First-principles data

Compound; Symmetry; System; Functional; Remark; E_vac − EF [eV]
HfZr₂Ag; -; film, in (110) orientation,, roughly 9 Å in thickness, outermost Zr sites occupied by Ti; HISS; -; 3.22
Zr5In; Cmmm; (010) surface, 13.6 Å film; HISS; -; 3.73
Mn₅Ni; P-62m, #189; (10-10) slab, 7.4 Å thick; DFT-PBEsol; doubtful; 3.82
Au8Ag3; C2/m; (100) surface, 4.4 Å film; DFT (r2SCAN); doubtful; 5.04
Ag₉Cu; Pmmm, #47; (110) slab, 9.3 Å thick; DFT (LDA); -; 4.74
Y₆RhZn₅; Cmmm, #65; (010) slab, 14.8 Å thick; DFT-PBEsol; -; 3.52
LuPtP; P-6m2, #187; (11-20) slab, 8.1 Å thick; HSE12s+SOC; -; 4.04
AgCuAl; P2₁/m, #11; (010) slab, 11.0 Å thick; DFT (r2SCAN); doubtful; 4.73
Ti2NiZn5; I4/mmm; (100) surface, 7.7 Å film; hybrid DFT (HSE06); doubtful; 3.96
Ba₂ScO₄; I4/mmm, #139; (001) slab, 19.8 Å thick; AM05; -; 3.56
Sr₄Ag; I4/m, #87; (001) slab, 8.1 Å thick; DFT (r2SCAN); -; 2.65
ZrIrP; P-62m, #189; (10-10) slab, 16.6 Å thick; DFT (r2SCAN); -; 3.25
Fe₃Co₂Ni₇; C2, #5; (001) slab, 6.0 Å thick; DFT-PBEsol; -; 5.20
SrZn₂InGa; Imm2, #44; (100) slab, 8.7 Å thick; DFT-PBEsol; -; 3.69
Mg6Sn5Bi; Immm; (001) surface, 21.7 Å film; N12; -; 3.55
MgRuGa; -; film, in (110) orientation,, with a thickness of about 14 Å; DFT (r2SCAN); -; 4.21
Cu₂V₂O₇ (copper pyrovanadate); Fdd2, #43; (010) slab, 15.2 Å thick; DFT-PBEsol; not the ground state; 6.45
Sc4PdAg3; P4/mmm; (110) surface, 11.8 Å film; r²SCAN+SOC; -; 3.56
AuIn₄Sb; R-3m, #166; (11-20) slab, 6.9 Å thick; r²SCAN+SOC; -; 4.10
Hf₂InB₂; Cmmm, #65; (110) slab, 12.1 Å thick; DFT (LDA); -; 3.93
Zr6PdIn; I4/mmm; (100) surface, 6.6 Å film; hybrid DFT (HSE06); -; 3.81
CrCo₄; I4/m, #87; (110) slab, 3.9 Å thick; DFT (r2SCAN); doubtful; 4.66
Ta₈Pt; I4/mmm, #139; (100) slab, 4.8 Å thick; optB88-vdW; -; 3.96
LaTa2Fe3; P4/mmm; (101) surface, 11.6 Å film; r²SCAN+rVV10; -; 3.67